Simulation summary

CH3C(CH)CHC(CH2)CH3 adsorbed on Ru(0001)
functional: RPBE//rev-vdW-DF2
remark: the same calculation in rev-vdW-DF2 missed its lab check
formation energy (reference species: CH4(g), H2(g)): 7.02 eV

pair of neutral In and Sb atoms in vacuum, lowest electronic state found, spin-unrestricted
functional: scalar-relativistic Hartree-Fock
remark: unlike r2SCAN's
excess of α over β electrons at an interatomic distance of 0.35 Å: 2
excess of α over β electrons at an interatomic distance of 0.4 Å: 2
excess of α over β electrons at an interatomic distance of 0.45 Å: 2
excess of α over β electrons at an interatomic distance of 0.6 Å: 4
excess of α over β electrons at an interatomic distance of 0.9 Å: 2
excess of α over β electrons at an interatomic distance of 2 Å: 2

the reaction CH3N(CH3)CH2C(CH3)O* → CH3N(CH3)CH2C(CH2)O* + H* on Ni-terminated δ-Ni2Si(100) (axes b < a < c)
functional: rev-vdW-DF2
remark: not checked against measurements
reaction energy with each species adsorbed separately: -0.14 eV

loss of Cl⁻ from CHFClI on gas-phase electron attachment to leave neutral CHFI
functional: r²SCAN-D4//ωB97X-D3(BJ)
remark: not checked against measurements
thermodynamic threshold energy at 0 K: -0.29 eV

baddeleyite-type (P21/c) Hf0.75Zr0.25O2 with 4.69% of O sites left empty and no charge compensation of the vacancies, stress-free, one quasi-random Hf24Zr8O61 cell
functional: GGA-PBEsol
remark: not checked against measurements
⟨ε^S⟩, static relative permittivity: 19.3
orientationally averaged ε∞: 5.85
lowest principal static dielectric constant at constant strain: 15.7
middle principal static relative permittivity at fixed strain: 20.0
largest principal static dielectric constant at fixed strain: 22.1

pair of neutral Sb and Te atoms in vacuum, lowest electronic state found, spin-unrestricted
functional: scalar-relativistic r²SCAN
expectation value of the total spin-squared operator S² at r = 2.4 Å: 0.76

amorphous Si3N4 with 4.3 NH2 and 4.3 NH per nm², (1-ethyl-1,4-cyclohexadiene)(ethylbenzene)ruthenium adsorbed on a full inhibitor layer of acetic acid (bound by AcOH + NH2* → C2H3O2* + NH3; 4.3 per nm²), less one molecule per cell,, 1.16 nm² cell, gas at 10 Pa
functional: transition-state theory on HSE06-D3(BJ)//r²SCAN+rVV10
remark: not checked against measurements; crowded by its periodic images; one patch of a glass that a learned potential made; the slab has a lower form; with estimated vibrations
base-10 logarithm of the equilibrium fractional coverage of the intact adsorbate at 250 °C, without reactions: -6.4

porous organosilicate glass (SiCOH) with two methyl groups to three Si (modelled as Si27C18O45H54), reaction Si-CH3 + H2 → Si-H + CH4 of one molecule with one Si-CH3 bond, at one 1.83 Å bond picked for a low product, with the attacked Si bonded to 3 O and 1 C, and the leaving C to 3 H and 1 Si at angles of 110°, 110° and 111° to the bond
functional: PBE0-D3(BJ) on r²SCAN+rVV10 geometries
remark: the glass is a bond-switching model
theoretical Eg(Γ) before the molecule arrives: 7.70 eV
theoretical band gap Eg of the simulation cell (Γ point, pre-reactive complex): 7.67 eV
theoretical Eg(Γ) at the transition state: 6.01 eV
theoretical Γ–Γ gap of the periodic cell in the product configuration: 7.73 eV